DFT results

At the r2SCAN+rVV10 level, the 121Sb Mössbauer spectrum of Ca1 Cl6 Li1 Sb1 (#163) shows a Sb isomer shift relative to InSb of -10.84 mm/s, a Sb quadrupole coupling constant of 0.18 mm/s, a principal component of the electric field gradient at the antimony site of -0.41 ×10²¹ V/m² and a quadrupole asymmetry parameter for antimony of 0.00.
According to r2SCAN, ordered Sr0.5Ca0.5CuGe (#164) has an unscreened plasma energy of the conduction electrons of 4.66 eV, a smallest eigenvalue of the unscreened plasma frequency tensor of 1.62 eV, a position of the lowest plasmon resonance of 3.23 eV, a photon-energy span of the clear window above the plasmon of 0.00 eV, a Q_LSP (−ε′/ε″) at 633 nm of 0.28 and a solar-weighted absorptance of an optically thick sample of 42 %.
According to r2SCAN, Ca2 Mg1 O6 W1 (#12) has a shear modulus of 82.7 GPa, a modulus of elasticity of 209 GPa, a Poisson's ratio (μ) of 0.27, a density of 5.49 g/cc, a modulus of hydrostatic compression of 148 GPa and a universal anisotropic index of 0.11.
According to HSE06, F2 In1 (#12) has a theoretical lowest direct bandgap of 3.45 eV and a theoretical electronic band gap E_g with SOC included of 3.30 eV.
At the r2SCAN level, ordered Sr0.25Ca0.75Al2 (#160) shows a width of the hyperbolic region of 0.00 eV and an avg. Im ε_inter for λ from 800 to 2500 nm of 29.
According to r2SCAN, Bi2 In1 Ti5 (#140) has a per-atom electron population of the occupied Ti(3d) states of 3.0, a band center ε_3d − E_F of occupied Ti states of -1.33 eV, a per-atom electron population of the occupied In(5s) states of 1.1, a band center ε_5s − E_F of occupied In states of -6.45 eV, a per-atom electron population of the occupied In(5p) states of 2.7 and a band center ε_5p − E_F of occupied In states of -2.82 eV.
At the r2SCAN+rVV10 level, α-ZrMo2O8 shows an effective hole mass parallel to the ab plane of 5.8 m_0 and an effective hole mass along the crystallographic c axis of 14 m_0.
At the r2SCAN level, Cu2 Ge4 Sr3 (#12) shows a shear modulus of 39.1 GPa, a modulus of elasticity of 95.8 GPa, a Poisson's ratio (μ) of 0.22, a density of 5.29 g/cc, a modulus of hydrostatic compression of 56.5 GPa and a universal anisotropic index of 0.21.